Within r2SCAN+rVV10//rev-vdW-DF2, the reaction Ru(dmbd)(CO)3* → Ru(CO)3* + dmbd* on Ru(10-15) (dmbd: 2,3-dimethylbutadiene) (remark: this method puts whole depositions too far uphill) is found to have a reaction energy E_rxn, non-interacting separate adsorbates of -1.81 eV.
Within ωB97M-V//r2SCAN+rVV10, the reaction pyridine → C5H4N* + H* (by C-H scission) on amorphous WO₃ with 4.1 × 10¹⁴ OH/cm² (model of W native oxide) (1.46 nm² surface unit cell) (remark: not checked against measurements; one patch of a glass that a learned potential made) is found to have a ΔEr for forming the adsorbed products from the non-interacting reactants of 0.37 eV.
Within RPBE//rev-vdW-DF2, the reaction Ru(EtCp)2* + H* → Ru(EtCp)* + EtCpH* on Al-terminated RuAl(100) (EtCpH: 1-ethylcyclopentadiene) (remark: this method puts whole depositions too far uphill) is found to have a reaction energy E_rxn, non-interacting separate adsorbates of -1.22 eV.
Within RPBE//rev-vdW-DF2, the reaction HCN* → CN* + H* on Si-terminated C49-TiSi2(021) (axes a < c < b) (remark: not checked against measurements) is found to have a reaction energy E_rxn, non-interacting separate adsorbates of 0.35 eV.
Within RPBE//rev-vdW-DF2, the elementary step Ir(CH₂CHCH₂)₃* → Ir(CH₂CHCH₂)₂* + CH₂CHCH₂* on Si-terminated IrSi(011) (b < a < c setting) (remark: this method puts whole depositions too far uphill) is found to have a reaction energy E_rxn, non-interacting separate adsorbates of -1.35 eV.
HCOOH(ads) → COOH(ads) + H(ads) on Rh(111) at a CO precoverage of 9.9 nm⁻² (1.01 nm² surface supercell) was studied in optB88-vdW//rev-vdW-DF2 (remark: not checked against measurements), where its reaction energy E_rxn, non-interacting separate adsorbates equals 0.47 eV.
Within r2SCAN+rVV10, the etch step *CuBr + *Br → CuBr2(g) (the Cu is an adatom, and takes Br from the terrace) on Cu(111) whose terrace holds 4.6 Br atoms per nm² (surface unit cell of 0.88 nm²) (remark: not checked against measurements) is found to have a ΔEr for forming the adsorbed products, before they desorb of -0.36 eV and a reaction energy, final state the adsorbed product in its most stable form found of -0.53 eV.
Within optB88-vdW//rev-vdW-DF2, surface decomposition of AlHCl* to AlCl* + H* on the Al termination of Al₃Ti(110) (remark: this method puts whole depositions too far uphill) is found to have a reaction energy E_rxn, non-interacting separate adsorbates of 0.09 eV.